Calculated properties

formula  system  theory  remark  result
the aqueous cleavage of the Si-N bond of SiH3-NHSiH3 (a cluster model of hydrogen-rich nitride or polysilazane) by OH⁻  3 further explicit waters, etchant at 1 mol/L, associative path  PBE0-D3(BJ)/SMD//B3LYP-D4  this method missed its lab check  free energy of the pre-reaction complex with respect to the isolated reactants at 25 °C 29.5 kJ/mol; free energy of the Si–O bond-forming transition state TS1 relative to the isolated reactants at 25 °C 45.4 kJ/mol; ΔG_IM relative to the sum of the isolated reactants (adduct intermediate, T = 25 °C) 20.0 kJ/mol; ΔG(separated reactants → TS2) for Si–N bond cleavage with transfer of hydrogen at 25 °C 35.9 kJ/mol; product-complex free energy at 25 °C, referenced to the free reactants -28.9 kJ/mol
aqueous cleavage of the Zn-O bond of Zn(OH)(H2O)2-OSn(OH)3 (a cluster model of an oxide of In, Ga, Zn or Sn, such as IGZO or ITO) by HF with H3O⁺  3 further explicit waters, etchant at 1 mol/L, its parts already together, a path on which the metal first binds the new group  LC-ωPBE-D3(BJ)/SMD//B3LYP-D4  this method missed its lab check; includes the metal's uptake of water; the metal may hold too few waters; forms with a further bridge, which can be much lower, were left out  free energy of the pre-reaction complex with respect to the isolated reactants at 25 °C -112.5 kJ/mol; free energy of the Zn–F bond-forming transition state TS1 relative to the isolated reactants at 25 °C -105.1 kJ/mol; G(first intermediate) − G(separated reactants) at 25 °C (intermediate with the bond intact and a new non-water group on the metal) -122.8 kJ/mol; free energy of the hydrogen-transfer transition state TS2 with respect to the isolated reactants at 25 °C -105.8 kJ/mol; G(INT2) − G(separated reactants) at 25 °C (bond intact, new non-aqua ligand on the metal) -119.0 kJ/mol; product-complex free energy at 25 °C, referenced to the free reactants -112.1 kJ/mol
breaking of the silicon–silicon bond in SiH(GeH3)(SiH3)-SiH3 (a molecular model of SiGe) by reaction with liquid water  3 further explicit waters, in pure water, direct path with no adduct  LC-ωPBE-D3(BJ)/SMD//B3LYP-D4  this method missed its lab check  free energy of the pre-reaction complex with respect to the isolated reactants at 25 °C 20.5 kJ/mol; Gibbs free energy of the transition state (Si–O formation, Si–Si cleavage and 4 H transfers) relative to the separated reactants at 25 °C 152.6 kJ/mol; product-complex free energy at 25 °C, referenced to the free reactants -24.1 kJ/mol
aqueous-phase acid hydrolysis by H3O⁺ of the Si–O linkage in zirconium silicate modeled as the cluster Si(OH)3-OZr(OH)3  3 further explicit waters, etchant at 1 mol/L, associative path  ωB97M-V/SMD//B3LYP-D4  this method missed its lab check; includes the metal's uptake of water; the metal may hold too few waters; forms with a further bridge, which can be much lower, were left out  free energy of the pre-reaction complex with respect to the isolated reactants at 25 °C -57.2 kJ/mol; free energy of the Si–O bond-forming transition state TS1 relative to the isolated reactants at 25 °C 18.1 kJ/mol; relative free energy ΔG of the adduct IM1 at 25 °C (separated reactants taken as zero) 11.3 kJ/mol; Gibbs energy ΔG of the 2nd intermediate (addition complex) relative to the infinitely separated reactants at 25 °C -3.4 kJ/mol; TS3 free energy vs. free reactants (Si-O bond rupture, 25 °C) 9.4 kJ/mol; product-complex free energy at 25 °C, referenced to the free reactants -37.3 kJ/mol